According to r²SCAN-L, NiS2 (P63mc) (-1.2% uniaxial strain along [11-20]) has an electronic DOS in a window of about ±0.2 eV centered on the Fermi energy of 0.323 states/eV per atom.